An In atom (neighbours O at 2.11, 2.11, 2.12, 2.19 and 2.25 Å; nearest metal In at 3.14 Å; 2.17 Å from the defect) at an O vacancy (charge +1; the missing O was bonded to 3 In; nearest metals In at 1.7 Å, In at 2.2 Å, In at 2.3 Å, Ga at 3.1 Å and Zn at 3.4 Å) in amorphous mixed oxide of indium, gallium and zinc in the atomic proportions 2:3:1 was studied in LAK on r²SCAN geometries (remark: not checked against measurements; a learned potential made the glass; the isotropic part lacks core polarization; this form is never the stable one in HSE06), where its isotropic ¹¹⁵In hyperfine coupling equals 282 MHz, its principal ¹¹⁵In hyperfine value (smallest in size) equals 264 MHz, its principal ¹¹⁵In hyperfine value (middle in size) equals 267 MHz and its principal ¹¹⁵In hyperfine value (largest in size) equals 315 MHz.
A nickel interstitial in zinc-blende boron phosphide in F-43m, no. 216 (neutral, 1e20 defects/cm³) was studied in HSE06 (partly with r²SCAN force constants) + T-matrix and Boltzmann transport (remark: the same calculation in r2SCAN missed its lab check), where its lattice thermal conductivity at 300 K (free paths limited by boundaries to 20 nm) equals 32.1 W/(m K), its lattice thermal conductivity at 300 K (free paths limited by boundaries to 100 nm) equals 86.0 W/(m K) and its lattice thermal conductivity at 300 K (free paths limited by boundaries to 1000 nm) equals 163 W/(m K).
Within a collision-limit estimate on r²SCAN-D4//PBE0-D3(BJ) with Lindemann falloff, the gas-phase reaction MoHCp(CO)3 → MoHCp(CO)2 + CO (remark: not checked against measurements; a ground state's spin is unsure) is found to have a log10 of an upper bound on the rate constant in s⁻¹ (300 °C, in 100 Pa of N2) of -3.6.
Within PBE0-D3(BJ)//ωB97X-D3(BJ), the F-loss channel forming SbF2⁻ in DEA to gaseous SbF3 (remark: not checked against measurements) is found to have a thermochemical threshold energy at 0 K of 3.48 eV.
an intermediate minimum on the potential energy surface for the gas-phase ligand exchange SiF4 + AlH(CH3)2 → SiHF3 + Al(CH3)2F (singlet, with both the old and the new bonds) was studied in ωB97X-D3(BJ), where its entropy at 298 K and 1 bar relative to the separated reactants equals -155.9 J/(mol K), its Si-Al distance (additional bond between the two reactants) equals 2.72 Å, its Si-Al Mayer bond order (additional bond between the two reactants) equals 0.17 and its total Hirshfeld charge on the first reactant's atoms equals -0.14 e.
the aqueous conversion of [Zr(C2H4NO2)(OH)3(H2O)] (distorted octahedral, singlet, ligand bound by 1 O on N and 1 carbonyl O, protonated at amide N) to [Zr(C2H4NO2)(OH)3] (trigonal bipyramidal, singlet, ligand bound by 1 O on N and 1 carbonyl O, protonated at amide N) (balanced by liquid water; ligand, in any protonation state: acetohydroxamate) was studied in r²SCAN-D4/SMD//B3LYP-D4 with no outer waters (remark: not checked against measurements), where its standard Gibbs energy change at 25 °C equals 15.6 kJ/mol.
the gas-phase dissociative ionization e⁻ + MoO(OEt) → Mo(OEt) + O⁺ + 2 e⁻ was studied in CCSD(T)//ωB97X-D3(BJ) (remark: not checked against measurements; a large triples correction), where its thermochemical threshold energy at 0 K equals 20.40 eV.
Within RPBE + dilute-defect thermodynamics, interstitial V in VSi2 in P6222 (remark: not checked against measurements; a host atom left its site as it relaxed; may not be converged with the cell's size) is found to have an effective formation energy at low temperature (stoichiometric crystal) of 5.48 eV.
Within rev-vdW-DF2//r²SCAN+rVV10, bis(ethylcyclopentadienyl)ruthenium adsorbed on a full inhibitor layer of (dimethylamino)trimethylsilane (bound by SiMe3(NMe2) → SiC5H14N* + ½ H2; 1.9 per nm²) on pristine Ru(0001) (1.57 nm² cell) (remark: not checked against measurements) is found to have a molecular adsorption energy (negative if bound) of -0.56 eV.
Within HSE06-D3(BJ)//r²SCAN+rVV10 with a CCSD(T) cluster correction, the etch step (*Si)3SiCl + H2O(g) → (*Si)2SiCl(OH) + *SiH (H2O breaking the Si-Si back bond) on slab of Si(111) whose top-layer atoms are each capped with one H (1.15 nm² cell) (remark: r2SCAN+rVV10 missed its lab check on barriers) is found to have an activation barrier (from the adsorbed state) of 2.28 eV, a transition-state energy (relative to the separated reactants) of 2.14 eV and a reverse barrier of 2.00 eV.
an extra Ru atom in organosilicate glass (SiCOH) with one methyl group to three Si (charge -1, Fermi level at mid-gap, mean over cells' lowest sites) was studied in PBEsol on r²SCAN geometries (remark: not checked against measurements; the glass is a bond-switching model), where its solution energy (against bulk Ru) equals 6.29 eV and its solution energy (against a free Ru atom) equals -1.47 eV.
Within r²SCAN on r²SCAN+rVV10 geometries, a surface Si atom (bonded to 3 Co and 3 Si, and to C of the adsorbate; level with the adsorbate-free surface's top heavy atom) beside intact adsorbed acetylacetone (enol) on (111)-oriented CoSi2 with a bare surface ending in the atomic planes Si, Co, Si (coverage 0.91 per nm²) is found to have a Bader charge of Si (ground state) of 0.76 e and a Bader charge of Si (with the core hole, counting its charge) of -0.20 e.
the gas-phase silylation Pt(acac)2 + SiH4 → Pt(SiH3)(acac) + Hacac (Hacac: acetylacetone (enol), acac: acetylacetonate) was studied in transition-state theory with Eckart tunneling on PW6B95-D3(BJ)//ωB97X-D3(BJ) (remark: not checked against measurements; a far lower saddle may exist), where its log10 of the rate constant in cm³ molecule⁻¹ s⁻¹ (100 °C, high-pressure limit) equals -27.8, its log10 of the rate constant in cm³ molecule⁻¹ s⁻¹ (200 °C, high-pressure limit) equals -24.4, its log10 of the rate constant in cm³ molecule⁻¹ s⁻¹ (300 °C, high-pressure limit) equals -22.2 and its log10 of the rate constant in cm³ molecule⁻¹ s⁻¹ (400 °C, high-pressure limit) equals -20.6.
a free pair of neutral argon and cesium atoms (lowest electronic state found, head-on collision, by centre-of-mass energy) was studied in scalar-relativistic Hartree-Fock (remark: not checked against measurements), where its distance of closest approach (at 1 eV) equals 2.744 Å, its distance of closest approach (at 3 eV) equals 2.379 Å, its distance of closest approach (at 10 eV) equals 1.976 Å, its distance of closest approach (at 30 eV) equals 1.595 Å, its distance of closest approach (at 100 eV) equals 1.202 Å and its distance of closest approach (at 300 eV) equals 0.882 Å.
Mo((CH3)3CN)2Cl2 adsorbed on Mo(110) precovered with 6.8 N per nm² (1.75 nm² cell) was studied in RPBE//rev-vdW-DF2 (remark: the same calculation in rev-vdW-DF2 missed its lab check on clean surfaces; the surface itself rearranges; the layer rearranges into a higher form than its reference, and a lower one may exist; it may split as it lands), where its adsorption energy (negative if bound) equals 0.24 eV.
Within r²SCAN + SOC, RuSn2 in I4/mcm (r2SCAN structure) is found to have a mean Fermi velocity of 6.55 ×10⁵ m/s.
gaseous MnBr(CO) (name: bromo(carbonyl)manganese) was studied in ωB97M-V//ωB97X-D3(BJ), where its Mn 3d share of the orbital emptied by vertical ionization equals 44 %, its C 2p share of the orbital emptied by vertical ionization equals 30 %, its O 2p share of the orbital emptied by vertical ionization equals 17 %, its Br 4p share of the orbital emptied by vertical ionization equals 4 %, its share of the orbital emptied by vertical ionization that lies outside the free atoms' occupied shells equals 5 % and its root-mean-square radius of the orbital emptied by vertical ionization equals 1.6 Å.
GaN (wurtzite), Be content 12.5% and Hf content 12.5% of cation sites (stress-free, one quasi-random Ga36Be6Hf6N48 cell, single domain) was studied in r²SCAN+rVV10 (remark: not checked against measurements), where its elastic constant C11 equals 323 GPa, its elastic constant C12 equals 137 GPa, its elastic constant C13 equals 121 GPa, its elastic constant C33 equals 294 GPa and its elastic constant C44 equals 89 GPa.
Within RPBE + a Boltzmann size-effect model, L12 InMg3 (averaged over orientations, single crystal with fully diffuse surfaces) (remark: not checked against measurements; its bulk resistivity comes from a calculation that missed its lab check) is found to have a thin-film resistivity at 295 K (5 nm thick) of 14.6 μΩ cm, a thin-film resistivity at 295 K (10 nm thick) of 10.6 μΩ cm, a thin-film resistivity at 295 K (20 nm thick) of 8.40 μΩ cm and a thin-film resistivity at 295 K (50 nm thick) of 7.05 μΩ cm.
Within r²SCAN+rVV10, TiN(111), with a full layer of O in the places of the next N, after adsorbing 19.4 Cl per nm² (0.93 nm² cell) (remark: a rebuilt layer, which a real surface needn't reach) is found to have a mean Bader charge before the modification (surface Ti bonded to 1 Cl of the added atoms) of 2.09 e, a mean Bader charge after the modification (surface Ti bonded to 1 Cl of the added atoms) of 2.24 e, a mean length of the intact back bonds to N, O before the modification (surface Ti bonded to 1 Cl of the added atoms) of 2.013 Å and a mean length of the intact back bonds to N, O after the modification (surface Ti bonded to 1 Cl of the added atoms) of 1.961 Å.
the gas-phase dissociation GeH3(iPr) → GeH3 + iPr was studied in ωB97M-V//ωB97X-D3(BJ) (remark: not checked against measurements), where its bond dissociation energy at 0 K equals 3.00 eV.
An O atom (bonded to 1 In and 2 Ga at 1.82 to 2.08 Å) in amorphous mixed oxide of indium, gallium and zinc in the atomic proportions 1:4:1 (defect-free, quenched sample 1) was studied in HSE06 on r²SCAN geometries (remark: such values missed their lab check; a learned potential made the glass), where its quadrupole coupling C_Q of ¹⁷O equals 5.60 MHz.
Within DD-PBE0 + transition-state theory with r²SCAN prefactors, V_O in a-In-Ga-O (In:Ga = 1:2) (mean over samples) (remark: a learned potential made the glass; not checked against measurements) is found to have an activation energy of the defect's diffusivity (charge +2, 100 to 400 °C) of 1.54 eV.
Within r2SCAN, an In atom (bonded to 5 O; 3.67 Å from the defect) at interstitial H (charge -1; as H on metal; nearest metals Ga at 1.6 Å, Ga at 1.8 Å, Ga at 2.6 Å, Zn at 2.7 Å and Zn at 3.4 Å) in amorphous InGaZnO4 with a low mass density of 5.24 g cm⁻³ (remark: such values missed their lab check, which had only other elements; a learned potential made the glass; usually not the lowest form at this charge) is found to have a quadrupole coupling C_Q of ¹¹⁵In of -292 MHz and a field-gradient asymmetry η of 0.09.
The reaction [C2H3O2]* + Ru(cymene)(chd) → [C2H3O2]Ru(cymene)* + chd (Ru(cymene)(chd) = (1,3-cyclohexadiene)(p-cymene)ruthenium) at a full inhibitor layer of acetic acid (bound by AcOH + NH2* → C2H3O2* + NH3; 4.3 per nm²), less one molecule per cell, on amorphous Si3N4 film surface with NH2 and NH site densities of 4.3 and 4.3 nm⁻², respectively (1.16 nm² cell) was studied in optB88-vdW//r²SCAN+rVV10 (remark: not checked against measurements; from a constrained structure, not a true saddle; its edge-sharing tetrahedra may be unusually reactive; one patch of a glass that a learned potential made; the slab has a lower form; the true top may be higher), where its transition-state energy (relative to the separated reactants) equals 1.80 eV and its activation barrier (from the adsorbed state) equals 3.13 eV.
Within PBEsol ΔSCF on r²SCAN+rVV10 geometries, a C atom (bonded to H, 2 C and Mg; one of 5 alike) of intact adsorbed MgCp2 on hydroxylated α-Al2O3(0001), with 15.3 bridging OH per nm² (coverage 0.73 per nm²) (remark: not checked against measurements; partly dissociated, with a bond stretched by over 18%) is found to have a core-level C 1s binding-energy shift (relative to C bonded to H, 2 C and Mg in gaseous MgCp2) of -2.17 eV.
Substitutional copper on the hafnium site in zircon-type hafnium silicate (in its lowest form at each charge) was studied in HSE06 (remark: not checked against measurements), where its transition level above valence band (-2/-3) equals 5.25 eV, its pressure coefficient of the transition level's height above the valence band (-2/-3) equals 59 meV/GPa and its pressure coefficient of the transition level's depth below the conduction band (-2/-3) equals -34 meV/GPa.
Within r2SCAN, Co at the symmetric Σ11 (113)[1-10] tilt GB in face-centered cubic Rh (substituting for Rh, 8.35 solute atoms per nm²) is found to have a shortest Co-Rh distance of 2.46 Å, a shortest Co-Co distance of 2.69 Å, a Bader charge of the Co solute of 0.43 e, an expansion normal to the boundary, relative to the clean one of -0.13 Å and a magnetic moment of the Co solute of 2.19 μB.
Within r²SCAN + Boltzmann transport with a constant mean free path, Zr3Al4C6 in R-3m (r2SCAN structure) (remark: not checked against measurements) is found to have a transverse orbital magnetoresistance Δρ/ρ (averaged over three axes, with field times mean free path at 100 T nm) of 2.9 %, a transverse orbital magnetoresistance Δρ/ρ (averaged over three axes, with field times mean free path at 1000 T nm) of 91 %, a longitudinal orbital magnetoresistance Δρ/ρ (averaged over three axes, with field times mean free path at 100 T nm) of 1.5 % and a longitudinal orbital magnetoresistance Δρ/ρ (averaged over three axes, with field times mean free path at 1000 T nm) of 32 %.
Within r2SCAN, an H atom (neighbours In at 1.96 Å (which has 5 O), In at 2.00 Å (5 O); nearest O at 2.73 and 2.89 Å) at an O vacancy holding one H (charge -1; as H on metal; the missing O was bonded to 3 In; nearest metals In at 1.5 Å, In at 2.2 Å, Ga at 2.5 Å, In at 2.7 Å and In at 3.5 Å) in amorphous mixed oxide of indium, gallium and zinc in the atomic proportions 3:1:2 (remark: such values missed their lab check, which had only other elements; a learned potential made the glass; it may ionize in a larger cell; metals trap two of the electrons, and in HSE06 such forms are almost never as stable as charge +1; includes a lasting rearrangement of the glass) is found to have a quadrupole coupling C_Q of ²H of 0.052 MHz and a field-gradient asymmetry η of 0.12.
Within ωB97X-D3(BJ), gaseous AgCl(NH3)⁺ (doublet, cation of: amminechlorosilver) is found to have a zero-point energy of 1.066 eV, a lowest harmonic wavenumber of 48 cm-1 and a highest harmonic wavenumber of 3588 cm-1.
Within r²SCAN + Boltzmann transport with a constant relaxation time, orthorhombic Pd4Sc5Si6 in Immm, no. 71 (r2SCAN structure, axes a < b < c) (remark: this method missed its lab check on Hall coefficients for a constant mean free path; so anisotropic that a polycrystal's value can lie far from the mean) is found to have an ordinary weak-field Hall coefficient at 295 K (negative if electron-like) (field along a) of -10.1 ×10⁻¹⁰ m³/C, an ordinary weak-field Hall coefficient at 295 K (negative if electron-like) (field along b) of 13.5 ×10⁻¹⁰ m³/C, an ordinary weak-field Hall coefficient at 295 K (negative if electron-like) (field along c) of 17.4 ×10⁻¹⁰ m³/C and an ordinary weak-field Hall coefficient at 295 K (negative if electron-like) (averaged over directions) of 6.90 ×10⁻¹⁰ m³/C.